Simulation summary

HfSi₅C₆ (P3m1, no. 156)
functional: DFT (LDA)
remark: doubtful: it includes the strain energy of another functional's geometry
formation energy from the elements: -0.2 eV atom⁻¹

Ba₂PbNbO₆ (P4/mmm, no. 123)
functional: r2SCAN+rVV10
remark: doubtful: it includes the strain energy of another functional's geometry
formation energy from the elements: -2.7 eV atom⁻¹

YScCl₆ (R3, no. 146)
functional: revPBE
remark: doubtful: it includes the strain energy of another functional's geometry
formation energy from the elements: -2.3 eV atom⁻¹

KMnPtF₅ (Imma, no. 74)
functional: PBE+U
formation energy from the elements: -2.4 eV atom⁻¹

MgZn₇O₈ (R3m, no. 160)
functional: DFT-PBE
formation energy from the elements: -1.6 eV atom⁻¹

Ta2WMo3C6 (Cm)
functional: PET-OMat-S (machine-learned potential)
formation energy from the elements: -0.1 eV atom⁻¹

InGaSe₂ (P4/ncc, no. 130)
functional: DFT (LDA)
remark: doubtful: it includes the strain energy of another functional's geometry
formation energy from the elements: -0.5 eV atom⁻¹

Au₂SnBi (P6̄m2, no. 187)
functional: MACE-MPA-0 (machine-learned potential)
formation energy from the elements: -0.1 eV atom⁻¹

Sn₂ZnTe₃ (P3̄m1, no. 164)
functional: vdW-DF-cx
formation energy from the elements: -0.3 eV atom⁻¹

Na₂ScTa₂O₈ (P4/mmm, no. 123)
functional: MACE-MPA-0 (machine-learned potential)
formation energy from the elements: -2.4 eV atom⁻¹

Fe₃Sb (Pm3̄m, no. 221)
functional: DFT-PBE
formation energy from the elements: 0.1 eV atom⁻¹

Al₄P₂AsSb (R3m, no. 160)
functional: PBE+D3(BJ)
remark: doubtful: it includes the strain energy of another functional's geometry
formation energy from the elements: -0.4 eV atom⁻¹

Sr₂HfTiO₆ (I4/m, no. 87)
functional: DFT-r2SCAN
formation energy from the elements: -3.5 eV atom⁻¹

Sr2TiPbO6 (P4/mmm)
functional: DFT-PBE
remark: doubtful: it includes the strain energy of another functional's geometry
formation energy from the elements: -2.3 eV atom⁻¹

W₂HfSnS₈ (C2/m, no. 12)
functional: DFT (LDA)
remark: doubtful: it includes the strain energy of another functional's geometry
formation energy from the elements: -0.9 eV atom⁻¹

PtNbSe2Te2 (P3m1)
functional: r2SCAN+rVV10
remark: doubtful: it includes the strain energy of another functional's geometry
formation energy from the elements: -0.4 eV atom⁻¹